Calculated properties

Task: estimate the DFT-r2SCAN result for tetragonal BaLa$_2$MgO$_5$ (barium lanthanum magnesium oxide) (I4/mcm).
Answer: volume per atom 15.4 A^3/atom

Q: What does r2SCAN+rVV10 give for orthorhombic KLiBi$_2$S$_4$ (potassium lithium bismuth sulfide) (Cmcm)?
A: The volume per atom is 24.5 A^3/atom.

Task: estimate the r2SCANh result for In8Ga16Al7SbO48 (C2) (no spin).
Answer: volume per atom 11.2 A^3/atom

Q: What does r2SCANh give for monoclinic Pb$_3$TiO$_5$ (lead titanium oxide) (P2$_1$)?
A: The volume per atom is 18.0 A^3/atom.